With B2GP-PLYP-D3(BJ)//ωB97X-D3(BJ), we obtain for the Ni(CO)3⁺ + CO + 2e⁻ channel in electron ionization of gas-phase Ni(CO)4 (remark: not checked against measurements; the double hybrid and the other functionals disagree) a 0 K thermochemical limit for the reaction of 11.23 eV. With RPBE on r²SCAN geometries, we obtain for Ge on Ru's site at the antiphase boundary on (110) in RuAl (Pm-3m) (with a shift of 1/2[1-11], after sliding sideways from the ideal structure) (remark: not checked against measurements; the reference site may not be converged) a ΔE_seg (site adjacent to the fault plane, nearest position, negative = segregation favored) of -0.066 eV. Calculations on a Ga atom (bonded to 4 O; 3.86 Å from the defect) at an O vacancy holding one H (charge +1; as H on metal; the missing O was bonded to 2 In, 1 Ga and 1 Zn; nearest metals Ga at 1.7 Å, Zn at 2.0 Å, In at 2.6 Å, In at 2.9 Å and Ga at 3.2 Å) in amorphous InGaZnO4 of low density (5.53 g/cm³) with LAK on r²SCAN geometries (remark: such values missed their lab check; a learned potential made the glass) yield a gallium-71 quadrupolar coupling C_Q of -7.4 MHz. With HSE06, we obtain for Y on Ge's site in α-GeTe (R3m) a nearest-neighbor Y-Te distance (charge state +1) of 3.03 Å and an Y dopant offset from the lattice site at q = +1 of 0.33 Å. Calculations on gaseous Ni(OH)2⁺ (quartet, cation of: dihydroxonickel) with ωB97X-D3(BJ) yield a Ni–O distance (center to ligand) of 1.692 Å and an O–Ni–O angle of 171 deg. Calculations on e + HfHCl → H + HfCl+ + 2e (dissociative ionization, gas phase) with B2GP-PLYP-D3(BJ)//ωB97X-D3(BJ) (remark: not checked against measurements) yield a 0 K thermochemical limit for the reaction of 9.75 eV. With r²SCAN+rVV10, we obtain for the reaction GaH(g) → GaH* (adsorption of a growth species) on H-covered AlN(000-1) (H on three top atoms in four, 1.00 nm² cell) (remark: not checked against measurements) an adsorption energy (negative if bound) of -1.58 eV. With r²SCAN+rVV10, we obtain for the reaction Si-O + H2 → Si-H + H-O of one molecule with one Si-O bond in a-Si2N2O (at one 1.65 Å bond picked as typical, with the attacked Si bonded to 1 O and 3 N, and the leaving O to 2 Si at an angle of 115° to the bond, before the molecule comes) (remark: a learned potential made the glass) a Bader charge on the attacked Si atom of 3.13 e and a Bader effective charge of the departing O atom of -1.65 e.